Simulation summary

Si–O bond-breaking reaction with two HF in aqueous etching of SiO₂, modeled by the SiF₃-OSi(OH)₃ cluster, 3 additional explicit water molecules, 1 M preassociated etchant, associative pathway by ωB97M-V/SMD//B3LYP-D4 (remark: this method missed its lab check) → ΔG(INT3, adduct) vs. separated reactants at 25 °C -15.6 kJ mol⁻¹, ΔG‡ of TS4 (Si–O bond scission) measured from the separated reactants at 25 °C -3.0 kJ mol⁻¹, ΔG of the product complex vs. separated reactants (25 °C) -15.7 kJ mol⁻¹
the aqueous cleavage of the Zr-O bond of Zr(OH)3-OZr(OH)3 (a cluster model of ZrO2) by H3PO4, 3 further explicit waters, etchant at 1 mol/L, a path on which the metal first binds the new group by r²SCAN-D4/SMD//B3LYP-D4 (remark: this method missed its lab check; includes the metal's uptake of water; the metal may hold too few waters; forms with a further bridge, which can be much lower, were left out) → ΔG of INT3 vs. separated reactants (bond intact, new ligand other than H2O on the metal, 25 °C) -97.9 kJ mol⁻¹, Gibbs energy of the fourth intermediate relative to the separated reactants (with the bond whole and a new group other than water on the metal, 25 °C) -117.7 kJ/mol, Gibbs energy change from the separated reactants to the fifth transition state (Zr–O bond rupture) at 25 °C -58.0 kJ mol⁻¹, ΔG of the product complex vs. separated reactants (25 °C) -89.6 kJ mol⁻¹
wet-etch step in which aqueous F⁻ together with NH₄⁺ breaks the Si-O bond of Si(OSiH₃)₂F-OSiH₃ (cluster model for SiO₂), 3 additional explicit water molecules, 1 M preassociated etchant, associative pathway by PBE0-D3(BJ)/SMD//B3LYP-D4 (remark: this method missed its lab check) → ΔG(INT3, adduct) vs. separated reactants at 25 °C 64.1 kJ mol⁻¹, G_rel of the 4th intermediate (adduct, 25 °C, separated reactants as reference) 62.1 kJ mol⁻¹, ΔG‡ of TS4 (Si–O bond scission) measured from the separated reactants at 25 °C 69.3 kJ mol⁻¹, ΔG of the product complex vs. separated reactants (25 °C) 23.5 kJ mol⁻¹
HF₂⁻ attack on a ZrF₃-OZr(OH)₃ cluster representing ZrO₂ with Zr–O bond rupture in aqueous medium, 3 added explicit waters, c(etchant) = 1 mol/L, via initial addition of the new group to the metal by ωB97M-V/SMD//B3LYP-D4 (remark: this method missed its lab check; includes the metal's uptake of water; the metal may hold too few waters; forms with a further bridge, which can be much lower, were left out) → ΔG of INT3 vs. separated reactants (bond intact, new ligand other than H2O on the metal, 25 °C) -183.0 kJ mol⁻¹, ΔG‡ of TS4 (Zr–O bond scission) measured from the separated reactants at 25 °C -133.1 kJ mol⁻¹, ΔG of the product complex vs. separated reactants (25 °C) -167.9 kJ mol⁻¹
Si(NH₂)₂F-N(SiH₃)₂ + H₃PO₄ reaction in water (Si–N bond breaking, silicon nitride cluster model), microsolvated by 3 extra waters, 1 mol/L etchant, associative route by PBE0-D3(BJ)/SMD//B3LYP-D4 (remark: this method missed its lab check) → ΔG(INT3, adduct) vs. separated reactants at 25 °C -58.5 kJ mol⁻¹, G_rel of the 4th intermediate (adduct, 25 °C, separated reactants as reference) -71.0 kJ mol⁻¹, Gibbs free energy of the fifth transition state (2 H transfers) relative to the separated reactants at 25 °C -30.0 kJ mol⁻¹, free energy of intermediate 5 (adduct) at 25 °C with respect to the separated reactants -59.0 kJ mol⁻¹, G_rel of the 6th TS (Si–N bond scission, T = 25 °C, zero at separated reactants) -44.6 kJ mol⁻¹, ΔG of the product complex vs. separated reactants (25 °C) -81.2 kJ mol⁻¹
H₃PO₄ attack on a Si(CH₃)(NH₂)₂-NHSiH₃ cluster representing SiCN with Si–N bond rupture in aqueous medium, microsolvated by 3 extra waters, 1 mol/L etchant, associative route by ωB97M-V/SMD//B3LYP-D4 (remark: this method missed its lab check) → ΔG(INT3, adduct) vs. separated reactants at 25 °C -15.2 kJ mol⁻¹, free energy of TS4 (2 hydrogen transfers) relative to the isolated reactants at 25 °C -5.5 kJ mol⁻¹, G_rel of the 4th intermediate (adduct, 25 °C, separated reactants as reference) -40.9 kJ mol⁻¹, Gibbs energy change from the separated reactants to the fifth transition state (Si–N bond rupture) at 25 °C -24.6 kJ mol⁻¹, ΔG of the product complex vs. separated reactants (25 °C) -85.5 kJ mol⁻¹
aqueous cleavage of the Si-O bond of SiF3-OGe(OH)3 (a cluster model of SiGe's oxide) by water (helped by H3PO4), microsolvated by 3 extra waters, 1 mol/L etchant, associative route by ωB97M-V/SMD//B3LYP-D4 (remark: this method missed its lab check) → ΔG(INT3, adduct) vs. separated reactants at 25 °C 26.0 kJ mol⁻¹, G(TS4) − G(separated reactants) for H transfer at 25 °C 34.4 kJ mol⁻¹, G_rel of the 4th intermediate (adduct, 25 °C, separated reactants as reference) 19.2 kJ mol⁻¹, free energy of intermediate 5 (adduct) at 25 °C with respect to the separated reactants 34.3 kJ mol⁻¹, ΔG of the product complex vs. separated reactants (25 °C) 35.1 kJ mol⁻¹
the aqueous cleavage of the Si-O bond of Si(NH2)3-OSiH3 (a cluster model of silicon oxynitride) by acid hydrolysis with H3O⁺, 3 further explicit waters, etchant at 1 mol/L, associative path by PBE0-D3(BJ)/SMD//B3LYP-D4 (remark: this method missed its lab check) → ΔG(INT3, adduct) vs. separated reactants at 25 °C -108.4 kJ mol⁻¹, free energy of TS4 (2 hydrogen transfers) relative to the isolated reactants at 25 °C -15.2 kJ mol⁻¹, G_rel of the 4th intermediate (adduct, 25 °C, separated reactants as reference) -10.7 kJ mol⁻¹, Gibbs energy change from the separated reactants to the fifth transition state (Si–O bond rupture) at 25 °C -6.1 kJ mol⁻¹, ΔG of the product complex vs. separated reactants (25 °C) -74.4 kJ mol⁻¹